Simulation summary

HSE06 on r2SCAN geometries run on a-InGaZnO4 (cooling rate 270 K/ps), Zn atom (bonded to 4 O; 3.35 Å from the defect) at an O vacancy holding two H (charge 0; as two H on metals; the missing O was bonded to 2 In and 2 Zn; nearest metals Zn at 1.8 Å, Zn at 2.0 Å, In at 2.2 Å, Ga at 3.4 Å and Ga at 3.5 Å) (remark: such values missed their lab check; a learned potential made the glass; includes a lasting rearrangement of the glass) finished: ⁶⁷Zn quadrupole coupling constant (C_Q) = 25.3 MHz
HSE06 on r2SCAN geometries run on amorphous Ga-Zn oxide (Ga:Zn = 2:1), Zn atom (bonded to 4 O; 3.25 Å from the defect) at interstitial H (charge +1; as a hydroxyl; nearest metals Ga at 2.4 Å, Ga at 2.5 Å, Zn at 2.8 Å, Zn at 2.9 Å and Zn at 3.3 Å) (remark: such values missed their lab check; a learned potential made the glass; includes a lasting rearrangement of the glass) finished: ⁶⁷Zn quadrupole coupling constant (C_Q) = -10.3 MHz
HSE06 on r2SCAN geometries run on amorphous In-Ga-Zn-O (In:Ga:Zn = 1:3:6), Zn atom (neighbours O at 1.85, 1.88 and 1.93 Å; nearest metal Zn at 2.81 Å; 2.71 Å from the defect) at interstitial H (charge +1; as a hydroxyl; nearest metals Ga at 2.4 Å, Zn at 2.6 Å, Zn at 2.7 Å, Zn at 2.8 Å and Ga at 3.2 Å) (remark: such values missed their lab check; a learned potential made the glass) finished: ⁶⁷Zn quadrupole coupling constant (C_Q) = 55.6 MHz, electric-field-gradient (EFG) asymmetry η = 0.29
r2SCAN with semicore states run on amorphous oxide of In and Zn in the atomic ratio 1:2, Zn atom (bonded to 4 O at 1.90 to 1.99 Å), defect-free, melt-quenched sample 1 (remark: such values missed their lab check; a learned potential made the glass) finished: ⁶⁷Zn quadrupole coupling constant (C_Q) = -19.2 MHz
HSE06 on r2SCAN geometries run on amorphous In-Ga-Zn-O (In:Ga:Zn = 3:1:1), Zn atom (neighbours O at 1.94, 2.00 and 2.00 Å; H at 1.93 Å; nearest metal In at 3.09 Å; 1.93 Å from the defect) at an O vacancy holding one H (charge +1; as H on metal; the missing O was bonded to 2 In and 2 Zn; nearest metals Zn at 2.0 Å, In at 2.1 Å, In at 2.4 Å, Zn at 2.6 Å and Zn at 3.1 Å) (remark: such values missed their lab check; a learned potential made the glass) finished: ⁶⁷Zn quadrupole coupling constant (C_Q) = 31.7 MHz, electric-field-gradient (EFG) asymmetry η = 0.84
LAK on r2SCAN geometries run on amorphous In-Ga-Zn-O (In:Ga:Zn = 1:1:4), Zn atom (bonded to 4 O at 1.94 to 2.02 Å), defect-free, melt-quenched sample 1 (remark: such values missed their lab check; a learned potential made the glass) finished: ⁶⁷Zn quadrupole coupling constant (C_Q) = 23.6 MHz
r2SCAN meta-GGA run on amorphous oxide of In and Zn in the atomic ratio 1:3, Zn atom (bonded to 4 O; 3.27 Å from the defect) at interstitial H (charge +1; as a hydroxyl; nearest metals Zn at 2.3 Å, In at 2.5 Å, Zn at 2.7 Å, Zn at 2.7 Å and Zn at 2.8 Å) (remark: such values missed their lab check; a learned potential made the glass; includes a lasting rearrangement of the glass) finished: ⁶⁷Zn quadrupole coupling constant (C_Q) = 26.8 MHz, electric-field-gradient (EFG) asymmetry η = 0.85
r2SCAN with semicore states run on amorphous In-Ga-Zn oxide (In:Ga:Zn = 4:2:3), Zn atom (bonded to 4 O at 1.95 to 2.08 Å), defect-free, quenched sample 2 (remark: such values missed their lab check; a learned potential made the glass) finished: ⁶⁷Zn quadrupole coupling constant (C_Q) = -17.3 MHz
HSE06 on r2SCAN geometries run on amorphous In-Ga-Zn-O (In:Ga:Zn = 5:1:6), Zn atom (bonded to 5 O; to 4 O without the defect; 2.61 Å from the defect) at interstitial H (charge -1; as a hydroxyl; nearest metals In at 2.5 Å, In at 2.6 Å, Zn at 2.6 Å, Zn at 2.7 Å and In at 2.9 Å) (remark: such values missed their lab check; a learned potential made the glass; it may ionize in a larger cell; metals trap two of the electrons, and in HSE06 such forms are almost never as stable as charge +1; includes a lasting rearrangement of the glass) finished: ⁶⁷Zn quadrupole coupling constant (C_Q) = 18.6 MHz
HSE06 on r2SCAN geometries run on amorphous oxide of Ga and Zn in the atomic ratio 1:2, Zn atom (bonded to 4 O; 3.97 Å from the defect) (the lower in coupling of 2 such) at an O vacancy holding one H (charge -1; as H on metal; the missing O was bonded to 2 Ga and 1 Zn; nearest metals Ga at 1.6 Å, Ga at 1.7 Å, Zn at 2.1 Å, Zn at 2.6 Å and Zn at 3.5 Å) (remark: such values missed their lab check; a learned potential made the glass; metals trap two of the electrons, and in HSE06 such forms are almost never as stable as charge +1) finished: ⁶⁷Zn quadrupole coupling constant (C_Q) = 24.0 MHz
LAK on r2SCAN geometries run on amorphous oxide of In and Zn in the atomic ratio 2:1, Zn atom (bonded to 5 O; 2.50 Å from the defect) at interstitial H (charge -1; as a hydroxyl; nearest metals Zn at 2.3 Å, Zn at 2.5 Å, In at 2.7 Å, In at 2.9 Å and In at 2.9 Å) (remark: such values missed their lab check; a learned potential made the glass; it may ionize in a larger cell; metals trap two of the electrons, and in HSE06 such forms are almost never as stable as charge +1; includes a lasting rearrangement of the glass) finished: ⁶⁷Zn quadrupole coupling constant (C_Q) = 16.0 MHz
r2SCAN with semicore states run on amorphous In-Ga-Zn-O (In:Ga:Zn = 1:1:2), Zn atom (bonded to 4 O at 1.90 to 2.24 Å), defect-free, melt-quenched sample 1 (remark: such values missed their lab check; a learned potential made the glass) finished: ⁶⁷Zn quadrupole coupling constant (C_Q) = 32.1 MHz